Calculations on the reaction NiCl2* + H* → NiCl* + HCl* on Ni/Si-terminated NiSi(111) precovered with 2.6 H per nm² (1.16 nm² cell) with rev-vdW-DF2 (remark: the layer rearranges into a higher form than its reference, and a lower one may exist; the barrier may be too low, as DFT didn't follow the whole path) yield a dTS(Ni-Cl), breaking bond of 2.36 Å, a Cl-H bond length in the transition state (forming bond) of 1.54 Å, a magnitude of the imaginary vibrational wavenumber at the saddle point, slab kept rigid of 398 1/cm, a total net Bader charge of the adsorbed species in the TS geometry of -0.79 e and a zero-point energy contribution to the forward activation barrier of -0.11 eV.